Calculated properties

Compound, Space group, Case, Theory, Result
WMoGeSi3, Cmcm, -, r2SCAN+SOC, electronic density of states near the Fermi level (within about 0.4 eV) 0.116 states/eV per atom
trigonal Ni2CuIn2, P-3m1, "Cu-site Mn (Mn_Cu), 1 out of 6", r²SCAN, ΔE_sub -0.59 eV
tetragonal TiCoPdGa, I-4m2, "Ga-site Ge (Ge_Ga), 1 out of 8", r²SCAN, electronic density of states near the Fermi level (within about 0.4 eV) 0.651 states/eV per atom
PtAl4Ge, -, "(101)-oriented slab, around 14 Å in thickness, indices relative to the ordered structure's axes, outermost Al exchanged for In", r²SCAN, electronic density of states near the Fermi level (within about 0.2 eV) 0.316 states/eV per atom
RhP3, Im-3, "Fe substituting for Rh, 1 in 8", GGA-PBEsol, electronic density of states near the Fermi level (within about 0.4 eV) 0.138 states/eV per atom
monoclinic Pb4CdSe3Te2, C2/m, -, GGA-PBEsol, theoretical VBM–CBM gap 0.44 eV
monoclinic PbCdSnSe3, C2, -, AM05+SOC, theoretical VBM–CBM gap 0.00 eV
Rh4Sn3As, Pm, -, HSE06, electronic density of states near the Fermi level (within about 0.4 eV) 0.309 states/eV per atom